Compound & Symmetry & Method & Volume [Å³/atom] \\
\hline
ordered Ga$_{1.5}$Al$_{0.5}$PN & No. 6 & HSE06 & 15.3 \\